First-principles data

| Compound | Symmetry | Case | Method | Remark | Result |
|---|---|---|---|---|---|
| Zr2Pd2AlSb(110) surface | I-42d | 8.8 Å thick | SevenNet-l3i5 (machine-learned potential) | - | surface energy per unit area 1.29 J m⁻² |
| Cu2ZnGeTe4 | I-42m | Pt substituting for Zn, 1 in 4 | DFT (r2SCAN) | doubtful | ΔE_sub 0.97 eV |